| formula | space group | method | result |
|---|---|---|---|
| Co2Al | Cmcm | r2SCAN | width of hyperbolic range 0.00 eV; mean interband ε2 from 800 to 2500 nm 27 |
| Ce1 Sn1 Zn1 | #194 | r2SCAN | log moment slope with log volume 0.23; hydrostatic bulk modulus 60.1 GPa |